Compound & Space group & Case & Method & Lowest zone-center optical phonon frequency (negative if imaginary) [cm-1] \\
\hline
rhombohedral S$_{2}$Sb$_{2}$Te & No. 160 & - & r²SCAN+rVV10 & 35.12 \\
monoclinic Ca$_{6}$O$_{2}$Se$_{3}$ & No. 12 & (001) biaxial strain, ε = -1% & PBEsol & 82.02 \\
rhombohedral ordered Cd$_{0.5}$Zn$_{1.5}$PbO$_{4}$ & No. 166 & - & PET-OMAD-S (machine-learned potential) & 78.57 \\
tetragonal CaIrSn & No. 129 & (001) biaxial strain, ε = +1.5% & HSE06 & 89.34 \\
monoclinic BaF$_{6}$Te & No. 12 & with the lattice vectors of SrTeF$_{6}$ & HSE06 & -106.8 \\
monoclinic magnesium pyrovanadate (Mg$_{2}$V$_{2}$O$_{7}$) & No. 12 & - & PET-MAD-S 1.6+D3(BJ) (machine-learned potential) & 98.62 \\
Cd4ZnSe2Te3 & Imm2 & - & HSE06 & 32.06 \\
tetragonal CaGa$_{2}$Ru & No. 123 & - & HSE06 & 143.2 \\